Computed values

formula  method  valence offset (film less substrate) [eV]  conduction offset (film less substrate) [eV]
P-4m2 HgCdTe2(100) [zincblende (110)] on Pnnm InS(010)  r2SCAN+rVV10 with HSE06 band edges  0.667  -0.788